Computed values

formula; space group; system; method; result
ScCu4Ga; Cmmm; -; DFT (PBEsol); "softest optical mode frequency at q = 0 (negative if unstable) 55.07 1/cm; λ 0.407; average distance an electron travels between collisions at room temperature 6.910 nm"
Zn2AlBiO6; R3; (11-20)-plane biaxial strain: -3%, cell clamped out of plane; DFT (PBEsol); softest optical mode frequency at q = 0 (negative if unstable) 136.0 1/cm
Mg5ZnO6; P2/m; -; DFT (PBEsol); ΔE_f -2.6 eV atom⁻¹
LiRbHgTe; F-43m; -; hybrid DFT (HSE06); "absorption edge at α = 10 μm⁻¹ 2.534 eV; reflectance (589 nm) 27.63 %; index of refraction at 589 nm 3.215; Im(ñ) at 589 nm 0.069; index of refraction at 193 nm 1.785; Im(ñ) at 193 nm 1.553"
Sn2S3Se; Ima2; (001) plane strained biaxially by -2%; DFT-LDA; "strain energy 5.836 meV atom⁻¹; avg. in-plane stress (+ = tension) -2.071 GPa"
Sn3SSe2; C2/c; -; CAM-B3LYP; cell volume per atom 29 Å^3/atom
zinc-blende SiGe; -; -; AFQMC; cell volume per atom 21 Å^3/atom
Bi2Sb2S3Se3; R3m; -; r²SCAN+D3(BJ); "unit-cell edge length a 4.016 Å; c lattice constant 57.12 Å; D_calc 6.212 g/cc; average nearest-neighbor distance 2.781 Å"